When Ba<sub>2</sub>SrSnN (P4/mmm) is calculated with r2SCAN+rVV10, the unsigned quadrupole coupling constant (QCC) of Sr is 128 MHz, the highest Sr NQR frequency is 21.2 MHz, the Sn-site V<sub>zz</sub> is 6.97 ×10²¹ V/m², the η<sub>Q</sub>(Sn) is 0.33, the N-site V<sub>zz</sub> is 2.74 ×10²¹ V/m² and the η<sub>Q</sub>(N) is 0.49.
When Zr2VFe5B2 (P4/mbm) is calculated with r2SCAN, the unsigned quadrupole coupling constant (QCC) of V is 1.49 MHz, the highest V NQR frequency is 0.319 MHz, the B-site V<sub>zz</sub> is -0.13 ×10²¹ V/m², the η<sub>Q</sub>(B) is 0.86, the unsigned quadrupole coupling constant (QCC) of B is 0.130 MHz and the highest B NQR frequency is 0.072 MHz.
When SrMnRuP<sub>2</sub> (I-4m2) is calculated with r2SCAN, the unsigned quadrupole coupling constant (QCC) of Mn is 24.5 MHz, the highest Mn NQR frequency is 6.55 MHz, the Ru-site V<sub>zz</sub> is 3.77 ×10²¹ V/m², the η<sub>Q</sub>(Ru) is 0.33, the unsigned quadrupole coupling constant (QCC) of Ru is 42.0 MHz and the highest Ru NQR frequency is 12.3 MHz.
We ran r2SCAN on Sr<sub>2</sub>PtZnN (P2<sub>1</sub>/m) and found that its unsigned quadrupole coupling constant (QCC) of N is 1.17 MHz and its highest N NQR frequency is 1.01 MHz.
We ran r2SCAN+rVV10 on K2Cu2NpTe4 (C2/m) and found that its unsigned quadrupole coupling constant (QCC) of Cu is 6.23 MHz and its highest Cu NQR frequency is 3.42 MHz.
When Rb3MnH8 (P63mc, No. 186) is calculated with r2SCAN, the unsigned quadrupole coupling constant (QCC) of Mn is 22.9 MHz and the highest Mn NQR frequency is 6.87 MHz.
We ran r2SCAN+rVV10 on CsGdZnSe<sub>3</sub> (Cmcm) and found that its unsigned quadrupole coupling constant (QCC) of Gd is 177 MHz, its highest Gd NQR frequency is 89.4 MHz, its Zn-site V<sub>zz</sub> is -3.94 ×10²¹ V/m², its η<sub>Q</sub>(Zn) is 0.17, its unsigned quadrupole coupling constant (QCC) of Zn is 11.6 MHz and its highest Zn NQR frequency is 3.47 MHz.
When MgMnV(PO<sub>4</sub>)<sub>2</sub>F<sub>2</sub> (P-1) is calculated with r2SCAN+U, the unsigned quadrupole coupling constant (QCC) of Mn is 47.7 MHz, the highest Mn NQR frequency is 14.2 MHz, the V-site V<sub>zz</sub> is -2.87 ×10²¹ V/m², the η<sub>Q</sub>(V) is 0.38, the unsigned quadrupole coupling constant (QCC) of V is 3.60 MHz and the highest V NQR frequency is 0.761 MHz.